Simulation summary

PBE0 run on PbZrSn2O8 (Cmm2) (remark: doubtful: it includes the strain energy of another functional's geometry) finished: ΔE_mix vs. Cmmm PbSn3O8 and Cmmm PbZr3O8 = 9.720 meV/atom